Simulation summary

NbO2I (space group P21/m)
functional: derived from perturbation theory for the dielectric response (r²SCAN)
largest principal value of Z*(Nb): 7.60 e
refractive index for light polarised along the slowest principal axis: 2.66